[LDA on r2SCAN+rVV10 geometries] unsupported w-ZnO(0001) film (P6_3mc, 7 cation layers), 2×2 cell, 2 pairs of OH⁻ (+ face) and H⁺ (− face), 1 Zn → Mg per 36 Å² cell, dopants mid-film in the middle layers (remark: not checked against measurements; sensitive to the arrangement of H; its sign can depend on which middle layer the dopants took): dopant-induced shift in the vacuum-level step ΔE_vac (P+ surface minus P− surface) = 0.02 eV
[DD-r2SCAN] 2H-MoS2, interstitial hydrogen (H_i), total magnetization (μB): 0 for q = +1, 1 for q = 0: ΔQ in the one-dimensional configuration coordinate diagram (+1/0) = 2.17 amu^½ Å, maximum displacement of any atom between the q = +1 and q = 0 geometries = 1.10 Å
[r2SCAN with semicore states] amorphous ternary oxide containing indium and gallium in a mole ratio of 1 to 1, O atom (bonded to 1 In and 2 Ga at 1.81 to 2.18 Å), defect-free, melt-quenched sample 5 (remark: such values missed their lab check; a learned potential made the glass): electric quadrupole coupling constant C_Q of the O-17 nucleus = 4.58 MHz
[PBEsol on HSE06 geometries] wurtzite AlN (space group P63mc), tungsten-on-aluminum substitution (W_Al), charge +1, spin 1, about C3v symmetry, nucleus: Al with 4 N at 1.89 to 1.91 Å, 3.26 Å from the atom with the most spin, mean of 3 alike (remark: the sign means little, as η is near 1): ²⁷Al quadrupolar coupling constant = -1.69 MHz
[DFT-r2SCAN] amorphous In-Ga-Zn oxide (In:Ga:Zn = 5:1:6), In atom (with a share of the trapped electrons; neighbours O at 2.07, 2.17 and 2.18 Å; nearest metal In at 2.89 Å; 1.57 Å from the defect) at an O vacancy with one H 2.6 Å away (charge -1; as H on metal; the missing O was bonded to 2 In and 2 Zn; the metals nearest to the vacant site are In at 1.6 Å, In at 1.9 Å, Zn at 2.6 Å, Zn at 2.7 Å and Zn at 2.9 Å) (remark: not checked against measurements; a learned potential made the glass; it may ionize in a larger cell; metals trap two of the electrons, and in HSE06 such forms are almost never as stable as charge +1; without the cell's charged background, about 0.2 eV higher per unit of positive charge; with the core hole its sign may differ): ΔE_B(In 1s, initial state) with respect to the pristine-film In average = -0.03 eV, In 1s binding energy shift in the initial-state approximation, relative to the same atom without the defect = 0.28 eV
[DFT-PBEsol] a-Si3N4 with NH2 and NH surface densities of 4.3 and 4.3 nm⁻², band of the antisymmetric N-H stretch of weakly hydrogen-bonded NH2 bonded to Hf and Si (one mode per cell) at the reacting site after the step N-H* + HfCl4 → N-HfCl3* + HCl, simulation cell of 1.2 nm² (remark: not checked against measurements; one small patch, and a learned potential made the glass; the product may have lower forms; rough, from few k-points): sum of the two in-plane components of the infrared intensity per cell = 120 km/mol
[ωB97X-D3(BJ)] gas-phase protolysis Sc(Me-amd)3 + N2H4 → Sc(Me-amd)2(NH2NH) + HMe-amd, HMe-amd: N,N'-dimethylacetamidine, Me-amd: N,N'-dimethylacetamidinate: Sc–N bond distance (reacting bond, first reactant) = 2.18 Å, Mayer bond order (MBO) of the reactive Sc–N bond in the first reactant = 0.99, Hirshfeld atomic charge on scandium in reactant 1 = 0.50 e, H–N bond length (reacting bond, second reactant) = 1.02 Å, second-reactant Mayer bond order for the H–N bond that undergoes reaction = 0.99
[r2SCAN molecular dynamics] α-quartz SiO2(0001) with 9.7 F per nm², recoil ejection of SiF2 from the surface, 17.83 eV kick of the SiF2 group as a whole away from the surface along its normal, attached through 2 Si-O bonds, Si 1.29 Å below the topmost atom, 1.44 nm² cell at 0 K, one trajectory, fragment = kicked atoms with any co-departing ligands, minus dropped ones (remark: may be off, as the trajectory didn't conserve energy well): fragment rise at 235.35 fs = 3.50 Å, fragment rise at 295.35 fs = 4.00 Å, fragment rise at 361.56 fs = 4.52 Å
[r2SCAN with semicore states] a-InGaZnO (In:Ga:Zn = 1:4:1), O atom (bonded to 2 Ga and 1 Zn at 1.86 to 2.03 Å), defect-free, melt-quenched sample 6 (remark: such values missed their lab check; a learned potential made the glass; the sign means little, as η is near 1): electric quadrupole coupling constant C_Q of the O-17 nucleus = -5.36 MHz
[DFT-HSE06] wurtzite GaN (space group P63mc), vacancy-fluorine pair (V_Ga–F_i), total magnetization (μB): 2 for q = 0, 1 for q = -1 (remark: the same atoms are lower as another defect; the spin is unsure): ΔQ in the one-dimensional configuration coordinate diagram (0/-1) = 1.91 amu^½ Å, maximum displacement of any atom between the q = 0 and q = -1 geometries = 0.20 Å
[PBE0-D3(BJ)//ωB97X-D3(BJ)] CpRh(C4H6) + HI gas-phase protolysis to Rh(CH2CHCHCH2)I + CpH (remark: the same calculation in ωB97M-V missed its lab check on transition metals' reaction enthalpies): ΔH_r(T = 298 K) = 61.4 kJ/mol
[DFT-r2SCAN] amorphous ternary oxide containing indium and gallium in a mole ratio of 3 to 1, O atom (bonded to 3 In; 3.55 Å from the defect) at an O vacancy holding one H (charge +1; as H on metal; the missing O was bonded to 4 In; nearest metals In at 1.9 Å, In at 2.3 Å, In at 2.6 Å, In at 2.8 Å and In at 3.3 Å) (remark: such values missed their lab check; a learned potential made the glass): electric quadrupole coupling constant C_Q of the O-17 nucleus = 6.53 MHz, electric field gradient asymmetry parameter = 0.37
[ωB97M-V/SMD//B3LYP-D4 with no outer waters] aqueous [NiCl(H2O)5]²⁺, octahedral, doublet (remark: spin-contaminated): bond order between nickel and chlorine from Wiberg analysis = 0.63, minimum nickel–water Wiberg bond index = 0.23, highest WBI among the Ni–H2O bonds = 0.25
[DFT-HSE06] zinc-blende GaAs (space group F-43m), C on As's site next to a vacancy of Ga, net spin 0 μB at charge 0 and 1 μB at charge -1, in a metastable form at charge -1 (remark: the same atoms are lower as another defect; the pair isn't bound at some charges; one vibration describes it poorly; such values missed their lab check): mean number of phonons emitted (Huang–Rhys factor) on relaxing in charge state 0 from the charge -1 geometry = 33, effective phonon energy ħΩ in charge state 0, along the 0/-1 configuration coordinate = 11 meV, mean number of phonons emitted (Huang–Rhys factor) on relaxing in charge state -1 from the charge 0 geometry = 40, effective phonon energy ħΩ in charge state -1, along the 0/-1 configuration coordinate = 12 meV, free-to-bound emission linewidth at 0 K (hole capture in charge state -1) = 0.13 eV
[ωB97X-D3(BJ)] gas-phase reaction TaCl5 + CH3CH2OH → Ta(CH3CH2O)Cl4 + HCl: entropy change from separated reactants to the transition state on the singlet potential energy surface at 298 K and 1 bar = -169.0 J/(mol K), vibrational zero-point component of Δ‡H on the singlet PES referenced to the separated reactants = -8.2 kJ/mol
[DFT-HSE06] substitutional N on an O site near the amorphous HfO2/amorphous In2O3 interface, z = 5.5 Å into amorphous In2O3, with z = 0 at interface 1 (remark: one site in one model; a metastable level; the glass itself may hold the carrier; includes a wider rearrangement of the stack; a lower state of another sort isn't counted; an unsure charge correction; this method missed its lab check): E_t − E_v (+6/+5), a-In2O3 = 1.07 eV